First-principles data

r2SCAN with HSE06 band edges gives a Na interstitial defect (Na_{i}) in cubic lanthanum(III) oxide (Ia-3) (best-case growth conditions for incorporation, μ_Na = 0 eV with the elemental standard state as zero) (remark: a lower state may be missing; not checked against measurements) a formation energy (charge +1, Fermi level at VBM) of -2.53 eV and a ΔHf (EF = E_VBM + Eg/2) of -0.07 eV.
r2SCAN with HSE06 band edges gives a F interstitial defect (F_{i}) in MgZn3Se4 (magnesium zinc selenide) (P-43m) (alloy with ordered site occupancies, growth conditions best suited to forming the defect, μ_F − μ_F(elemental) = -4.31 eV) (remark: a lower state may be missing; not checked against measurements) a formation energy (charge +1, Fermi level at VBM) of 2.03 eV, a formation energy (charge -1, Fermi level at VBM) of 3.06 eV and a ΔHf (EF = E_VBM + Eg/2) of 1.74 eV.
r2SCAN with HSE06 band edges gives a Cr interstitial defect (Cr_{i}) in HfZrO4 (hafnium zirconate) (P21) (alloy with ordered site occupancies, growth conditions best suited to forming the defect, μ_Cr − μ_Cr(elemental) = 0 eV) (remark: a lower state may be missing; an unsure finite-size correction; not checked against measurements) a formation energy (charge +5, Fermi level at VBM) of -8.78 eV and a formation energy (charge +4, Fermi level at VBM) of -8.05 eV.
r2SCAN with HSE06 band edges predicts that a Se dopant on an O site (SeO) in Aurivillius-phase SBT (Cmc21) (Wyckoff 8b site with 1 Ta neighbours, mean distance 1.89 Å, under the most favourable growth conditions, Δμ_Se = 0 eV and Δμ_O = -1.52 eV relative to the elemental phases) (remark: not checked against measurements) has a formation energy (charge +2, Fermi level at VBM) of -1.52 eV, a formation energy (charge +1, Fermi level at VBM) of 0.65 eV and a formation energy (charge 0, Fermi level at VBM) of 1.95 eV.
r2SCAN+rVV10 with HSE06 band edges gives a Br dopant on a Sb site (BrSb) in GaAlSb2 (gallium aluminum antimonide) (P-4m2) (ordered alloy, at the chemical-potential limit that minimizes the defect formation energy, μ_Br = -1.64 eV and μ_Sb = -0.41 eV referenced to the elements) (remark: not checked against measurements) a formation energy (charge +2, Fermi level at VBM) of 0.99 eV, a formation energy (charge +1, Fermi level at VBM) of 1.77 eV, a formation energy (charge 0, Fermi level at VBM) of 2.61 eV, a formation energy (charge -1, Fermi level at VBM) of 3.72 eV, a formation energy (charge -2, Fermi level at VBM) of 5.25 eV and a ΔHf (EF = E_VBM + Eg/2) of 2.08 eV.
r2SCAN with HSE06 band edges gives a Ta dopant on a C site (TaC) in 4H-carborundum (2a site, 4-fold coordinated by Si, average neighbour distance 1.89 Å, at the chemical potentials giving the lowest formation energy, μ_Ta = -0.98 eV and μ_C = -0.39 eV referenced to the elements) (remark: an unsure finite-size correction; not checked against measurements) a formation energy (charge +5, Fermi level at VBM) of 6.58 eV and a formation energy (charge +4, Fermi level at VBM) of 5.99 eV.
HSE06 predicts that a Br dopant on a N site (BrN) in ScAl7N8 (scandium aluminum nitride) (Cm) (atomically ordered alloy, substitution at the 2a Wyckoff site, 4 neighbouring Al atoms, average site–Al distance 1.94 Å, atoms exchanged with the pure elements) (remark: not converged with the cell's size; not checked against measurements) has a formation energy (charge -1, Fermi level at VBM) of 13.24 eV.
r2SCAN with HSE06 band edges gives a Cd dopant on a Ba site (CdBa) in rhombohedral barium titanium oxide (R3m) (at the chemical-potential limit giving the lowest formation energy, Δμ(Cd) = 0 eV, Δμ(Ba) = -4.28 eV (elemental references)) (remark: not checked against measurements) a formation energy (charge +2, Fermi level at VBM) of -0.43 eV, a formation energy (charge 0, Fermi level at VBM) of 1.05 eV and a ΔHf (EF = E_VBM + Eg/2) of 1.05 eV.
r2SCAN with HSE06 band edges gives a vanadium dopant on a Pb site in Pb2ZrTiO6 (lead zirconate titanate 50/50) (R3m) (3a site, 9-fold coordinated by O, average neighbour distance 2.77 Å, at the chemical potentials giving the lowest formation energy, μ_V = -3.65 eV and μ_Pb = 0 eV referenced to the elements) (remark: a lower state may be missing; not checked against measurements) a formation energy (charge -1, Fermi level at VBM) of 7.03 eV.
HSE06 gives interstitial B in cristobalite-like GeSe2 (I-42d) (with the pure elements as reservoirs) (remark: a lower state may be missing; not checked against measurements) a formation energy (charge -3, Fermi level at VBM) of 7.48 eV.
r2SCAN+rVV10 with HSE06 band edges + a hydrogenic model with r2SCAN's band mass predicts that a K interstitial defect (K_{i}) in tellurobismuthite (bismuth(III) telluride) (best-case growth conditions for incorporation, μ_K = -2.02 eV with the elemental standard state as zero) (remark: a lower state may be missing; not converged with the cell's size; not checked against measurements) has a formation energy (charge 0, Fermi level at VBM) of 1.58 eV.
r2SCAN with HSE06 band edges predicts that an Ag interstitial defect (Ag_{i}) in zircon (ZrSiO4) (best-case growth conditions for incorporation, μ_Ag = 0 eV with the elemental standard state as zero) (remark: a lower state may be missing; not checked against measurements) has a formation energy (charge +2, Fermi level at VBM) of 0.21 eV, a formation energy (charge +1, Fermi level at VBM) of 1.67 eV, a formation energy (charge 0, Fermi level at VBM) of 6.94 eV, a formation energy (charge -1, Fermi level at VBM) of 12.11 eV and a ΔHf (EF = E_VBM + Eg/2) of 4.90 eV.
r2SCAN with HSE06 band edges predicts that a vanadium dopant on a Zn site in Zn4SeS3 (P-43m) (ordered alloy, at the chemical-potential limit that minimizes the defect formation energy, μ_V = -0.69 eV and μ_Zn = 0 eV referenced to the elements) (remark: not checked against measurements) has a formation energy (charge +2, Fermi level at VBM) of -0.38 eV, a formation energy (charge +1, Fermi level at VBM) of -0.44 eV, a formation energy (charge 0, Fermi level at VBM) of 1.32 eV, a formation energy (charge -1, Fermi level at VBM) of 4.53 eV, a formation energy (charge -2, Fermi level at VBM) of 7.88 eV and a ΔHf (EF = E_VBM + Eg/2) of 1.08 eV.
r2SCAN with HSE06 band edges predicts that a Ba dopant on an Al site (BaAl) in InAlP2 (indium aluminum phosphide) (P-4m2) (at the chemical-potential limit giving the lowest formation energy, Δμ(Ba) = -2.41 eV, Δμ(Al) = -1.19 eV (elemental references)) (remark: not converged with the cell's size; the defect may not keep this charge in a larger cell; not checked against measurements) has a formation energy (charge +3, Fermi level at VBM) of 3.67 eV.
r2SCAN+rVV10 with HSE06 band edges gives a K dopant on a Hf site (KHf) in CdI2-type hafnium disulphide (at the chemical-potential limit giving the lowest formation energy, Δμ(K) = -2.61 eV, Δμ(Hf) = -5.1 eV (elemental references)) (remark: not converged with the cell's size; not checked against measurements) a formation energy (charge 0, Fermi level at VBM) of 4.10 eV.
r2SCAN with HSE06 band edges gives a Li dopant on a La site (LiLa) in rhombohedral lanthanum aluminum oxide (R-3c) (at the chemical-potential limit giving the lowest formation energy, Δμ(Li) = -2.97 eV, Δμ(La) = -8.05 eV (elemental references)) (remark: not checked against measurements) a formation energy (charge 0, Fermi level at VBM) of 4.44 eV, a formation energy (charge -2, Fermi level at VBM) of 5.68 eV and a ΔHf (EF = E_VBM + Eg/2) of 0.37 eV.
r2SCAN with HSE06 band edges gives interstitial Cr in zinc-blende GaP (F-43m) (in the growth that favours it most, with chemical potentials relative to the elements of -0.19 eV for Cr) (remark: a lower state may be missing; the defect may not keep this charge in a larger cell; an unsure finite-size correction; not checked against measurements) a formation energy (charge +3, Fermi level at VBM) of 1.75 eV.
HSE06 predicts that a La dopant on a Hf site (LaHf) in tetragonal hafnium dioxide (using elemental reference phases for the atomic chemical potentials) (remark: a hybrid suits this metal reservoir poorly; not checked against measurements) has a formation energy (charge +1, Fermi level at VBM) of 1.78 eV.
r2SCAN with HSE06 band edges gives an Er dopant on a Nb site (ErNb) in B-niobia (at the chemical-potential limit giving the lowest formation energy, Δμ(Er) = -8.89 eV, Δμ(Nb) = -7.36 eV (elemental references)) (remark: the guest's 4f shell is frozen; not checked against measurements) a formation energy (charge 0, Fermi level at VBM) of 3.80 eV, a formation energy (charge -2, Fermi level at VBM) of 6.68 eV and a ΔHf (EF = E_VBM + Eg/2) of 2.62 eV.
HSE06 gives a N interstitial defect (N_{i}) in C-type scandium(III) oxide (using elemental reference phases for the atomic chemical potentials) (remark: a lower state may be missing; the guest may have taken a host atom's site; not checked against measurements) a formation energy (charge -3, Fermi level at VBM) of 14.52 eV.
r2SCAN+rVV10 with HSE06 band edges gives a B dopant on a S site (BS) in Ge4Se3S (P-1) (ordered alloy, at the chemical-potential limit that minimizes the defect formation energy, μ_B = -0.38 eV and μ_S = -0.6 eV referenced to the elements) (remark: not checked against measurements) a formation energy (charge +3, Fermi level at VBM) of 3.37 eV and a formation energy (charge +2, Fermi level at VBM) of 3.47 eV.